Calculated properties

## Sr2AsBr (space group R-3m), on the lattice of Sr2AsCl
r²SCAN results
stiffness matrix element C13: 27.42 GPa
stiffness matrix element C33: 49.11 GPa
stiffness matrix element C44: 26.85 GPa
Poisson's ratio (Hill): 0.253
polycrystalline longitudinal elastic wave velocity v_l: 3.996 km/s
polycrystalline shear wave velocity: 2.298 km/s

## Co6TiTaSc4 (space group I4/mmm)
GGA-PBEsol results
stiffness matrix element C13: 101.5 GPa
stiffness matrix element C33: 214.2 GPa
stiffness matrix element C44: 60.20 GPa
largest atomic spin magnetic moment: 0.555 Bohr magnetons
Poisson's ratio (Hill): 0.312
polycrystalline longitudinal elastic wave velocity v_l: 5.402 km/s

## MnAc2O4 (space group I4/mmm)
GGA-PBEsol results
stiffness matrix element C13: 105.5 GPa
stiffness matrix element C33: 230.0 GPa
stiffness matrix element C44: 56.80 GPa
largest atomic spin magnetic moment: 3.256 Bohr magnetons
Poisson's ratio (Hill): 0.298
polycrystalline longitudinal elastic wave velocity v_l: 4.807 km/s

## Mn2Ti2CSi2 (space group I4/mmm)
GGA-PBEsol results
stiffness matrix element C13: 77.52 GPa
stiffness matrix element C33: 399.3 GPa
stiffness matrix element C44: 65.76 GPa
largest atomic spin magnetic moment: 0.754 Bohr magnetons
Poisson's ratio (Hill): 0.272
polycrystalline longitudinal elastic wave velocity v_l: 8.021 km/s

## NbLiTe2 (space group P6_3/mmc)
r²SCAN results
stiffness matrix element C13: 31.11 GPa
stiffness matrix element C33: 78.91 GPa
stiffness matrix element C44: 33.86 GPa
Poisson's ratio (Hill): 0.230
polycrystalline longitudinal elastic wave velocity v_l: 3.969 km/s
polycrystalline shear wave velocity: 2.350 km/s

## MnSrAs (space group P4/nmm), P = 4.5 GPa
HSEsol results
remark: doubtful: it relaxed to a cell whose proportions differ from the given one's by over 8%
stiffness matrix element C13: 35.73 GPa
stiffness matrix element C33: 94.94 GPa
stiffness matrix element C44: 36.13 GPa
largest atomic spin magnetic moment: 4.191 Bohr magnetons
Poisson's ratio (Hill): 0.228
polycrystalline longitudinal elastic wave velocity v_l: 4.686 km/s

## Pd2Y2O5 (space group P4_2/m)
r²SCAN results
stiffness matrix element C13: 104.5 GPa
stiffness matrix element C33: 342.5 GPa
stiffness matrix element C44: 31.14 GPa
Poisson's ratio (Hill): 0.357
polycrystalline longitudinal elastic wave velocity v_l: 5.671 km/s
polycrystalline shear wave velocity: 2.675 km/s

## SnCs2Cl3Br (space group I4mm)
GGA-PBEsol results
stiffness matrix element C13: 8.26 GPa
stiffness matrix element C33: 32.31 GPa
stiffness matrix element C44: 3.71 GPa
Poisson's ratio (Hill): 0.327
polycrystalline longitudinal elastic wave velocity v_l: 2.752 km/s
polycrystalline shear wave velocity: 1.397 km/s

## Be3Cd2Te5 (space group I-4m2)
GGA-PBEsol results
stiffness matrix element C13: 40.59 GPa
stiffness matrix element C33: 81.58 GPa
stiffness matrix element C44: 30.89 GPa
Poisson's ratio (Hill): 0.292
polycrystalline longitudinal elastic wave velocity v_l: 3.905 km/s
polycrystalline shear wave velocity: 2.115 km/s

## PdSrBr6 (space group R-3)
GGA-PBEsol results
stiffness matrix element C13: 20.98 GPa
stiffness matrix element C33: 41.47 GPa
stiffness matrix element C44: 10.47 GPa
Poisson's ratio (Hill): 0.367
polycrystalline longitudinal elastic wave velocity v_l: 2.800 km/s
polycrystalline shear wave velocity: 1.283 km/s

## Mo2Ba6N6O (space group R-3)
r²SCAN results
stiffness matrix element C13: 42.32 GPa
stiffness matrix element C33: 58.77 GPa
stiffness matrix element C44: 26.76 GPa
Poisson's ratio (Hill): 0.303
polycrystalline longitudinal elastic wave velocity v_l: 3.962 km/s
polycrystalline shear wave velocity: 2.107 km/s

## Li2SiSO6 (space group R3)
r²SCAN results
stiffness matrix element C13: 12.81 GPa
stiffness matrix element C33: 154.3 GPa
stiffness matrix element C44: 28.33 GPa
Poisson's ratio (Hill): 0.251

## SrLaO2Br (space group I4mm)
r²SCAN results
stiffness matrix element C13: 15.52 GPa
stiffness matrix element C33: 49.42 GPa
stiffness matrix element C44: 0.99 GPa
Poisson's ratio (Hill): 0.356

## GaK2H5 (space group P4/mmm)
r²SCAN results
stiffness matrix element C13: 12.62 GPa
stiffness matrix element C33: 63.67 GPa
stiffness matrix element C44: 17.62 GPa
Poisson's ratio (Hill): 0.216
polycrystalline longitudinal elastic wave velocity v_l: 4.523 km/s
polycrystalline shear wave velocity: 2.724 km/s

## InSc2S (space group R-3m)
HSEsol results
stiffness matrix element C13: 67.31 GPa
stiffness matrix element C33: 151.5 GPa
stiffness matrix element C44: 65.66 GPa
Poisson's ratio (Hill): 0.252
polycrystalline longitudinal elastic wave velocity v_l: 5.673 km/s
polycrystalline shear wave velocity: 3.265 km/s

## SnAuPd2 (space group P4/mmm)
HSEsol results
remark: doubtful: it relaxed to a cell whose proportions differ from the given one's by over 8%
stiffness matrix element C13: 170.4 GPa
stiffness matrix element C33: 192.9 GPa
stiffness matrix element C44: 78.30 GPa
Poisson's ratio (Hill): 0.411
polycrystalline longitudinal elastic wave velocity v_l: 3.965 km/s
polycrystalline shear wave velocity: 1.544 km/s

## ordered Cd0.75Hg0.25Se (space group R3m)
r²SCAN results
stiffness matrix element C13: 36.43 GPa
stiffness matrix element C33: 80.10 GPa
stiffness matrix element C44: 12.81 GPa
Poisson's ratio (Hill): 0.368
polycrystalline longitudinal elastic wave velocity v_l: 3.409 km/s
polycrystalline shear wave velocity: 1.558 km/s

## RaMgSbH (space group P3m1), on the lattice of RaMgAsH
r²SCAN results
stiffness matrix element C13: 38.81 GPa
stiffness matrix element C33: 64.95 GPa
stiffness matrix element C44: 37.93 GPa
Poisson's ratio (Hill): 0.280
polycrystalline longitudinal elastic wave velocity v_l: 3.961 km/s
polycrystalline shear wave velocity: 2.189 km/s

## ordered Al0.8Ga0.2N (space group I-4)
GGA-PBEsol results
stiffness matrix element C13: 156.4 GPa
stiffness matrix element C33: 284.8 GPa
stiffness matrix element C44: 173.8 GPa
Poisson's ratio (Hill): 0.256
hardness (Vickers, empirical estimate): 17.57 GPa
polycrystalline longitudinal elastic wave velocity v_l: 9.579 km/s

## BiInKCs (space group R3m)
GGA-PBEsol results
stiffness matrix element C13: 7.81 GPa
stiffness matrix element C33: 11.93 GPa
stiffness matrix element C44: 10.21 GPa
Poisson's ratio (Hill): 0.294
polycrystalline longitudinal elastic wave velocity v_l: 1.861 km/s
polycrystalline shear wave velocity: 1.006 km/s

## Co7Mo (space group P-6m2)
r²SCAN results
remark: doubtful
stiffness matrix element C13: 136.5 GPa
stiffness matrix element C33: 246.8 GPa
stiffness matrix element C44: 91.52 GPa
largest atomic spin magnetic moment: 2.022 Bohr magnetons
Poisson's ratio (Hill): 0.321
polycrystalline longitudinal elastic wave velocity v_l: 5.794 km/s

## Fe3Ir4Si (space group I4/mmm)
GGA-PBEsol results
remark: not the ground state
stiffness matrix element C13: 230.4 GPa
stiffness matrix element C33: 374.9 GPa
stiffness matrix element C44: 138.0 GPa
largest atomic spin magnetic moment: 2.670 Bohr magnetons
Poisson's ratio (Hill): 0.309
polycrystalline longitudinal elastic wave velocity v_l: 4.990 km/s

## CsPO2 (space group P3_121)
r²SCAN results
stiffness matrix element C13: 6.36 GPa
stiffness matrix element C33: 36.43 GPa
stiffness matrix element C44: 7.32 GPa
Poisson's ratio (Hill): 0.251
polycrystalline longitudinal elastic wave velocity v_l: 2.796 km/s
polycrystalline shear wave velocity: 1.611 km/s

## Ag3Pt (space group I4/mmm), cell parameters taken from PtZn3
GGA-PBEsol results
stiffness matrix element C13: 291.8 GPa
stiffness matrix element C33: 404.4 GPa
stiffness matrix element C44: 112.4 GPa
Poisson's ratio (Hill): 0.399

## Zn2SbFe3O8 (space group R-3m)
GGA-PBEsol results
stiffness matrix element C13: 115.8 GPa
stiffness matrix element C33: 325.7 GPa
stiffness matrix element C44: 54.28 GPa
largest atomic spin magnetic moment: 3.640 Bohr magnetons
Poisson's ratio (Hill): 0.346
polycrystalline longitudinal elastic wave velocity v_l: 6.363 km/s

## ordered K0.5Rb0.5LaO2 (space group P-6m2)
GGA-PBEsol results
stiffness matrix element C13: 29.77 GPa
stiffness matrix element C33: 103.2 GPa
stiffness matrix element C44: 17.98 GPa
Poisson's ratio (Hill): 0.297
polycrystalline longitudinal elastic wave velocity v_l: 4.727 km/s
polycrystalline shear wave velocity: 2.541 km/s

## ordered Ga0.5Al0.5Se (space group P-6m2)
rev-vdW-DF2 results
stiffness matrix element C13: 10.04 GPa
stiffness matrix element C33: 34.41 GPa
stiffness matrix element C44: 9.24 GPa
Poisson's ratio (Hill): 0.245

## InTe2 (space group P-3m1)
HSE06 results
stiffness matrix element C13: 36.88 GPa
stiffness matrix element C33: 69.36 GPa
stiffness matrix element C44: 7.15 GPa
Poisson's ratio (Hill): 0.380
polycrystalline longitudinal elastic wave velocity v_l: 3.145 km/s
polycrystalline shear wave velocity: 1.386 km/s

## InZrSc2 (space group P4/mmm)
GGA-PBEsol results
stiffness matrix element C13: 67.40 GPa
stiffness matrix element C33: 95.43 GPa
stiffness matrix element C44: 75.71 GPa
Poisson's ratio (Hill): 0.260
polycrystalline longitudinal elastic wave velocity v_l: 4.963 km/s
polycrystalline shear wave velocity: 2.826 km/s

## RbYbS2 (space group P63/mmc)
GGA-PBEsol results
stiffness matrix element C13: 26.58 GPa
stiffness matrix element C33: 90.80 GPa
stiffness matrix element C44: 28.63 GPa
Poisson's ratio (Hill): 0.243
polycrystalline longitudinal elastic wave velocity v_l: 4.116 km/s
polycrystalline shear wave velocity: 2.397 km/s

## WMg3O6 (space group R3)
GGA-PBEsol results
stiffness matrix element C13: 85.65 GPa
stiffness matrix element C33: 258.3 GPa
stiffness matrix element C44: 75.63 GPa
Poisson's ratio (Hill): 0.276
polycrystalline longitudinal elastic wave velocity v_l: 6.855 km/s
polycrystalline shear wave velocity: 3.813 km/s

## TiPt2Al (space group P4/mmm)
GGA-PBEsol results
stiffness matrix element C13: 185.1 GPa
stiffness matrix element C33: 285.4 GPa
stiffness matrix element C44: 116.2 GPa
Poisson's ratio (Hill): 0.330
polycrystalline longitudinal elastic wave velocity v_l: 4.911 km/s
polycrystalline shear wave velocity: 2.473 km/s